Computed values

At the PBEsol level, monoclinic Rh1 Ru1 (space group No. 12) shows an electronic density of states near the Fermi level (within about 0.2 eV) of 1.131 states/eV per atom, an average electron speed at the Fermi level of 5.121 10⁵ m/s, a polarization-averaged intraband plasma energy of 8.695 eV and a ρ × λ (directional average) of 4.080 10⁻¹⁶ Ω m².
At the r2SCAN level, WTiV2O8 (space group Pm) shows a V/N of 10.5 A^3/atom.
At the optB88-vdW level, hcp Li shows an electronic density of states near the Fermi level (within about 0.2 eV) of 0.487 states/eV per atom and an average electron speed at the Fermi level of 7.655 10⁵ m/s.
At the PBEsol level, tetragonal Co2 Ni1 (space group No. 129) shows a V/N of 10.4 A^3/atom.